Computed values

r2SCAN run on mu-phase Fe₆Ta₇ finished: net magnetic moment μ = 0.00 μB per atom
r2SCAN+U run on Co₂Mn₃O₈ (Pmn2₁, #31) (remark: without LO-TO splitting) finished: highest phonon wavenumber at q = 0 (without LO–TO splitting) = 721 cm^-1
r2SCAN+rVV10 run on half-Heusler NiSbTi finished: largest atomic magnetic moment = 0.41 Bohr magnetons, net magnetization = 0.00 T, abs((N_↑ − N_↓)/(N_↑ + N_↓)) at E_F = 0.00 %, FM stabilisation energy against the most favourable competing order = -7 meV per magnetic atom
r2SCAN run on Cu₅Sn₂ (Cmcm, #63) finished: cell volume per atom = 15.1 Å³/atom
r2SCAN run on Cu₅La₂Rh₅ (Cmmm, #65) finished: cell volume per atom = 16.2 Å³/atom
r2SCAN run on CsAsCl4 (P21) finished: cell volume per atom = 33.7 Å³/atom
HSE06 run on tetragonal Bi₄O₁₅SrTi₄ finished: formation enthalpy = -2.31 eV/atom
HSE06 run on CdCu₂S₂SnTe₂ (C2, #5) finished: theoretical lowest direct bandgap = 0.97 eV, theoretical band gap with SOC = 0.85 eV, density = 5.48 g/cm3, energy above the convex hull of competing phases = 26 meV per atom
Boltzmann equation in r2SCAN+rVV10 run on Ge₃PbSe₄ (Pm, #6) finished: proportion of κ_L due to wave-like phonon tunnelling at room temperature (Boltzmann equation, r2SCAN) = 6.01 %, highest-to-lowest directional ratio of lattice thermal conductivity κ_l at room temperature obtained by solving the BTE with r2SCAN force constants = 4.20, lowest principal lattice thermal conductivity at room temperature from the phonon Boltzmann equation with r2SCAN force constants = 0.65 W/(m K), average relative linewidth ⟨Γ/ω⟩ at room temperature from the r2SCAN phonon Boltzmann equation = 2.47 %, r2SCAN BTE lattice thermal conductivity at room temperature, averaged over x, y and z = 1.54 W/(m K)
r2SCAN run on Sm2Dy3Ge4 (P21/c) finished: phonon-limited resistivity along the most conductive direction at room temperature = 119.05 μΩ cm
r2SCANh, of the electrons alone, at long wavelengths run on AuBaO₂ (C2/m, #12) finished: birefringence Δn = 0.431, real part of the refractive index = 2.245
r2SCAN+rVV10 run on FO₃SeTm (P2₁/c, #14) finished: cell volume per atom = 12.7 Å³/atom
a model fitted to full electron-phonon transport (PBEsol, on bands fitted to HSE06's, with spin-orbit coupling) run on zinc-blende CdTe (F-43m), carriers: both finished: optimal orientation-averaged n-type S²σ from a model fitted to full e-ph matrix elements = 9.8 μW/(cm K²), optimised power factor S²σ for hole doping (directional mean, model calibrated on full matrix elements) = 13 μW/(cm K²)
r2SCAN run on Y4GaN3 (P63/mmc) finished: plasma frequency anisotropy ω_p,mid/ω_p,max along the principal axes = 1, solar absorptance of a flat surface = 57 %, daylight transmittance at a film thickness of 10 nm = 57 %, localized surface plasmon resonance quality factor −ε_1/ε_2 at 633 nm = 0.00, reflectance at 633 nm = 35 %, variation of reflectance R with polarisation at 633 nm = 13 points
r2SCAN+rVV10 run on Cd₂MgS₃ (Cmc2₁, #36) finished: r2SCAN phonon thermal conductivity in the a direction at room temperature from Boltzmann transport theory = 5.64 W/(m K), lattice thermal conductivity along the b axis at room temperature (BTE, r2SCAN) = 6.14 W/(m K), phonon thermal conductivity along the c axis at room temperature from r2SCAN Boltzmann transport calculations = 6.94 W/(m K), mean free path above which phonons carry half of the heat at room temperature (Boltzmann transport, r²SCAN) = 148.7 nm, average LTC at room temperature excluding isotope scattering, from r2SCAN Boltzmann transport calculations = 6.38 W/(m K), proportion of heat-carrying phonon scattering due to four-phonon interactions in an r2SCAN BTE calculation at room temperature = 20.2 %
r2SCAN run on Co₃GaMn₂(110) (Cmmm, #65) finished: workfunction = 4.10 eV